First-principles data

Formula  Symmetry  Case  Functional  Surface energy [J/m²]
Re2B (101)  I4/mcm, #140  film thickness 7.0 Å  LDA  3.75
TiMoAl4 (100)  P2/m, #10  film thickness 12.2 Å  PET-OMat-S (machine-learned potential)  1.49
hafnium dioxide (HfO2)  Pbca, #61  (001)-oriented surface, film thickness 10.2 Å  PET-OMAD-S (machine-learned potential)  1.71
rocksalt yttrium mononitride (110)  -  film thickness 3.5 Å  SevenNet-0 (machine-learned potential)  1.38